Simulation summary

[DFT (r2SCAN)] Ca2Au3Bi in P6/mmm: ħω_p (intraband, unscreened) = 4.58 eV, lowest of the three principal unscreened plasma energies = 3.93 eV, energy of the lowest plasmon mode = 2.00 eV, transparency window width above the plasmon energy = 0.00 eV, Q_LSP (−ε′/ε″) at 633 nm = 0.29, solar absorptance of an opaque sample = 43 %
[DFT (r2SCAN)] ordered In0.4Ga0.4Al0.2 in P4/mbm, #127: ħω_p (intraband, unscreened) = 8.48 eV, lowest of the three principal unscreened plasma energies = 8.26 eV, energy of the lowest plasmon mode = 12.52 eV, Q_LSP (−ε′/ε″) at 633 nm = 1.9, solar absorptance of an opaque sample = 11 %, fraction of daylight transmitted by a 10-nm-thick film = 11 %
[DFT (r2SCAN)] Mn6GeSi in P4/mmm: ħω_p (intraband, unscreened) = 3.63 eV, lowest of the three principal unscreened plasma energies = 3.31 eV, energy of the lowest plasmon mode = 18.59 eV, solar absorptance of an opaque sample = 47 %, fraction of daylight transmitted by a 10-nm-thick film = 20 %, hyperbolic window width = 0.00 eV
[r2SCAN+rVV10] CoRh2Te6 in C2/m, #12: ħω_p (intraband, unscreened) = 4.49 eV, lowest of the three principal unscreened plasma energies = 3.53 eV, energy of the lowest plasmon mode = 19.02 eV, solar absorptance of an opaque sample = 42 %, fraction of daylight transmitted by a 10-nm-thick film = 22 %, hyperbolic window width = 0.00 eV
[DFT (r2SCAN)] Sc3RhAl2 in P4/mmm: ħω_p (intraband, unscreened) = 3.93 eV, lowest of the three principal unscreened plasma energies = 3.25 eV, energy of the lowest plasmon mode = 13.98 eV, solar absorptance of an opaque sample = 45 %, fraction of daylight transmitted by a 10-nm-thick film = 20 %, hyperbolic window width = 0.00 eV
[DFT (r2SCAN)] AlCuHfNi in P63mc, #186: ħω_p (intraband, unscreened) = 3.34 eV, lowest of the three principal unscreened plasma energies = 2.47 eV, energy of the lowest plasmon mode = 15.23 eV, solar absorptance of an opaque sample = 50 %, fraction of daylight transmitted by a 10-nm-thick film = 25 %, hyperbolic window width = 0.00 eV
[DFT (r2SCAN)] AlRu5Sc4 in P4/mmm, #123: ħω_p (intraband, unscreened) = 6.10 eV, lowest of the three principal unscreened plasma energies = 4.86 eV, energy of the lowest plasmon mode = 11.72 eV, solar absorptance of an opaque sample = 39 %, fraction of daylight transmitted by a 10-nm-thick film = 39 %, hyperbolic window width = 0.00 eV
[DFT (r2SCAN)] Cu6GaGe in Pmm2, #25: ħω_p (intraband, unscreened) = 7.39 eV, lowest of the three principal unscreened plasma energies = 6.81 eV, energy of the lowest plasmon mode = 15.32 eV, Q_LSP (−ε′/ε″) at 633 nm = 1.1, solar absorptance of an opaque sample = 26 %, fraction of daylight transmitted by a 10-nm-thick film = 41 %
[DFT (r2SCAN)] Fe2Ga3Mn4 in P-3m1, #164: ħω_p (intraband, unscreened) = 5.50 eV, lowest of the three principal unscreened plasma energies = 4.93 eV, energy of the lowest plasmon mode = 15.70 eV, Q_LSP (−ε′/ε″) at 633 nm = 0.10, solar absorptance of an opaque sample = 42 %, fraction of daylight transmitted by a 10-nm-thick film = 30 %
[DFT (r2SCAN)] ScAl2 in P63/mmc: ħω_p (intraband, unscreened) = 4.06 eV, lowest of the three principal unscreened plasma energies = 3.95 eV, energy of the lowest plasmon mode = 15.09 eV, Q_LSP (−ε′/ε″) at 633 nm = 0.02, solar absorptance of an opaque sample = 40 %, fraction of daylight transmitted by a 10-nm-thick film = 18 %
[DFT (r2SCAN)] MoZn in I4/mmm, #139: ħω_p (intraband, unscreened) = 4.06 eV, lowest of the three principal unscreened plasma energies = 2.87 eV, energy of the lowest plasmon mode = 18.10 eV, solar absorptance of an opaque sample = 42 %, fraction of daylight transmitted by a 10-nm-thick film = 17 %, hyperbolic window width = 0.00 eV
[DFT (r2SCAN)] Au5Ca6Pd in Cmmm, #65: ħω_p (intraband, unscreened) = 6.10 eV, energy of the lowest plasmon mode = 10.72 eV, Q_LSP (−ε′/ε″) at 633 nm = 0.71, solar absorptance of an opaque sample = 32 %, fraction of daylight transmitted by a 10-nm-thick film = 44 %, hyperbolic window width = 0.00 eV